DFT results

r2SCAN+rVV10 run on isolated SnO2(100) slab of 2 cation planes built from the α-PbO2-like Pbcn phase, indices defined for lattice constants 4.7, 5.7, 5.2 Å, nothing adsorbed (remark: not checked against measurements; the k-mesh can miss a band edge) finished: χ (bulk CBM, two-surface average) = 6.67 eV
one-shot HSE06 on r2SCAN+rVV10 orbitals and geometries run on vacuum-separated Hf0.5Zr0.5O2 (101) slab containing 8 cation planes and constructed from the non-centrosymmetric orthorhombic structure (space group Pca2_1), polarization along c, alternating Hf and Zr planes, 1×2 supercell, 1 O²⁻ moved from the negative to the positive surface per 74 Å² cell (remark: not checked against measurements; the k-mesh can miss a band edge) finished: E_ea relative to the bulk conduction-band edge (positively polarised face) = 2.11 eV, χ (bulk CBM, P⁻ surface) = 1.42 eV
one-shot HSE06 on r2SCAN+rVV10 orbitals and geometries run on Pbcn ZrO2 (110) slab in vacuum (6 cation layers), Miller indices referred to a 5.0 × 5.6 × 5.2 Å cell, clean surface, symmetry-constrained (remark: not checked against measurements; the Pbcn crystal isn't quite a minimum; keeps its phase only while its symmetry is held; the k-mesh can miss a band edge) finished: χ (bulk CBM, two-surface average) = 0.99 eV
r2SCAN+rVV10 run on vacuum-separated HfO2 (101) slab containing 10 cation planes and constructed from the non-centrosymmetric orthorhombic structure (space group Pca2_1), polar c axis, bare surfaces (remark: not checked against measurements; it may have no barrier to the lower form; only metastable; the k-mesh can miss a band edge) finished: electron affinity of the positive polar surface = 1.89 eV
r2SCAN+rVV10 run on free-standing (101)-cut membrane of rutile-structured GeO2 (P42/mnm) comprising 6 cationic layers, 2×1 lateral cell, per face 1 × 3 O taken out and 1 × 2 N put in their place, per 46 Å² cell (remark: not checked against measurements; the k-mesh can miss a band edge) finished: χ (bulk CBM, two-surface average) = 5.76 eV
one-shot HSE06 on r2SCAN+rVV10 orbitals and geometries run on a free-standing (11-20) film of 4 cation layers cut from α (corundum, R-3c) Ga2O3, indexed on a 5.0 × 5.0 × 13.4 Å cell, bare (remark: not checked against measurements; the k-mesh can miss a band edge) finished: χ (bulk CBM, two-surface average) = 4.56 eV